Simulation summary

hydroxylated α-cristobalite SiO<sub>2</sub>(101) (single silanols, 4.9 OH/nm²), band of the O-H stretch of OH bonded to Y (one mode per cell) at the reacting site before the step Y-O-H* + HfCl4 → Y-O-HfCl3* + HCl (earlier: YCp3 binds at O-H and loses Cp as CpH, then H2O replaces the grafted group's Cp with OH, releasing CpH (twice)), 1.6 nm² cell
functional: DFT-PBEsol
remark: one OH had gained or lost an atom beforehand, which the equation doesn't show
mean length of the bonds involved in the stretch: 0.964 Å